Computed values

Al$_{4}$As$_{3}$Ga$_{2}$P$_{3}$ (Pm), neutral vacant Al site (site 1 of 4), 24-atom supercell, elemental reference states / r²SCAN / formation energy: 4.74 eV
AlGa$_{7}$Se$_{7}$Te (P3m1), neutral vacant Ga site (site 4 of 7), 48-atom supercell, elemental reference states / r2SCAN+D3(BJ) / formation energy: 3.05 eV